orthorhombic KAg2Hg2F7 in Imm2 | r²SCAN shifted to the HSE06 gap | calculated absorption onset relative to the band gap: 0.41 eV | photon energy at which the direct absorption coefficient reaches 10 μm⁻¹: 3.93 eV | α_direct at λ = 589 nm: 0.00 per μm | maximum theoretical PV efficiency for a 0.5-micrometer-thick absorber (direct absorption only): 11.6 %
Cd2SbBr in I-42d | r²SCAN+rVV10 shifted to the HSE06 gap | calculated absorption onset relative to the band gap: 0.13 eV | photon energy at which the direct absorption coefficient reaches 10 μm⁻¹: 2.42 eV | α_direct at λ = 589 nm: 6.9 per μm | maximum theoretical PV efficiency for a 0.5-micrometer-thick absorber (direct absorption only): 29.1 %
orthorhombic CaPb2S3 in Immm | r²SCAN+rVV10 shifted to the HSE06 gap | calculated absorption onset relative to the band gap: 0.31 eV | photon energy at which the direct absorption coefficient reaches 10 μm⁻¹: 2.57 eV | α_direct at λ = 589 nm: 1.5 per μm | maximum theoretical PV efficiency for a 0.5-micrometer-thick absorber (direct absorption only): 17.6 %
orthorhombic Ag5SbS4Cl2 in Amm2 | r²SCAN shifted to the HSE06 gap | calculated absorption onset relative to the band gap: 0.17 eV | photon energy at which the direct absorption coefficient reaches 10 μm⁻¹: 2.55 eV | α_direct at λ = 589 nm: 3.2 per μm | maximum theoretical PV efficiency for a 0.5-micrometer-thick absorber (direct absorption only): 21.5 %
orthorhombic HgPaCl4 in Imma | r²SCAN+rVV10 shifted to the HSE06 gap | calculated absorption onset relative to the band gap: 0.63 eV | photon energy at which the direct absorption coefficient reaches 10 μm⁻¹: 4.55 eV | α_direct at λ = 589 nm: 0.00 per μm | maximum theoretical PV efficiency for a 0.5-micrometer-thick absorber (direct absorption only): 6.4 %
DyTlPo2 in R-3m | r²SCAN+rVV10 shifted to the HSE06 gap (remark: 4f levels left out) | calculated absorption onset relative to the band gap: 1.31 eV | photon energy at which the direct absorption coefficient reaches 10 μm⁻¹: 2.33 eV | α_direct at λ = 589 nm: 1.4 per μm | maximum theoretical PV efficiency for a 0.5-micrometer-thick absorber (direct absorption only): 7.3 %
monoclinic Sr6Si2O in P2_1/c | r²SCAN shifted to the HSE06 gap | calculated absorption onset relative to the band gap: 0.23 eV | photon energy at which the direct absorption coefficient reaches 10 μm⁻¹: 1.10 eV | α_direct at λ = 589 nm: 47 per μm | maximum theoretical PV efficiency for a 0.5-micrometer-thick absorber (direct absorption only): 15.9 %
triclinic CuCr2O6 in P-1 | r²SCAN+U shifted to the HSE06 gap | calculated absorption onset relative to the band gap: 0.12 eV | photon energy at which the direct absorption coefficient reaches 10 μm⁻¹: 2.39 eV | α_direct at λ = 589 nm: 0.00 per μm | maximum theoretical PV efficiency for a 0.5-micrometer-thick absorber (direct absorption only): 15.3 %
rhombohedral FeTi3V2(PO4)6 in R3 | r²SCAN+U shifted to the HSE06 gap | calculated absorption onset relative to the band gap: 0.11 eV | photon energy at which the direct absorption coefficient reaches 10 μm⁻¹: 1.49 eV | α_direct at λ = 589 nm: 3.5 per μm | maximum theoretical PV efficiency for a 0.5-micrometer-thick absorber (direct absorption only): 22.0 %
monoclinic Tl2PbGeCl6 in C2/m | r²SCAN shifted to the HSE06 gap+SOC | calculated absorption onset relative to the band gap: 0.13 eV | photon energy at which the direct absorption coefficient reaches 10 μm⁻¹: 3.10 eV | α_direct at λ = 589 nm: 1.6 per μm | maximum theoretical PV efficiency for a 0.5-micrometer-thick absorber (direct absorption only): 19.1 %
rhombohedral BaAgSb in R3m | r²SCAN+rVV10 shifted to the HSE06 gap | calculated absorption onset relative to the band gap: 0.61 eV | photon energy at which the direct absorption coefficient reaches 10 μm⁻¹: 1.75 eV | α_direct at λ = 589 nm: 37 per μm | maximum theoretical PV efficiency for a 0.5-micrometer-thick absorber (direct absorption only): 6.8 %
monoclinic Ag2TeO5 in Cc | r²SCAN shifted to the HSE06 gap | calculated absorption onset relative to the band gap: 0.01 eV | photon energy at which the direct absorption coefficient reaches 10 μm⁻¹: 1.47 eV | α_direct at λ = 589 nm: 22 per μm | maximum theoretical PV efficiency for a 0.5-micrometer-thick absorber (direct absorption only): 32.5 %